{"formula": "monoclinic ZrTa2C3", "sg": "C2/c, #15", "xc": "DFT-r2SCAN", "remark": "doubtful: it includes the strain energy of another functional's geometry", "relative energy vs. Immm ordering [meV per atom]": -0.404}
{"formula": "Sn3GeO8", "sg": "Pmmm", "xc": "BLYP+D3", "remark": "doubtful: it includes the strain energy of another functional's geometry", "relative energy vs. Immm ordering [meV per atom]": 18.97}
{"formula": "orthorhombic Hf3TiO8", "sg": "Pmmm, #47", "xc": "SevenNet-0 (machine-learned potential)", "relative energy vs. Immm ordering [meV per atom]": 8.291}
{"formula": "orthorhombic Sn3SiO8", "sg": "Pmm2, #25", "xc": "optB86b-vdW", "remark": "doubtful: it includes the strain energy of another functional's geometry", "relative energy vs. Immm ordering [meV per atom]": 22.09}
{"formula": "orthorhombic Ge3SiO8", "sg": "Pmmm, #47", "xc": "rigid-ion Morse (force field)", "relative energy vs. Immm ordering [meV per atom]": 1.026}
{"formula": "monoclinic Sn3S2Se", "sg": "C2/m, #12", "case": "ordered, space group C2/m", "xc": "DFT-PBE", "relative energy vs. Immm ordering [meV per atom]": -1.816}
{"formula": "orthorhombic TiSnSi2O8", "sg": "Pmmn, #59", "xc": "HSEsol", "remark": "doubtful: it includes the strain energy of another functional's geometry", "relative energy vs. Immm ordering [meV per atom]": -7.399}
{"formula": "orthorhombic GeSi3O8", "sg": "Cmmm, #65", "xc": "PBE0", "remark": "doubtful: it includes the strain energy of another functional's geometry", "relative energy vs. Immm ordering [meV per atom]": -2.766}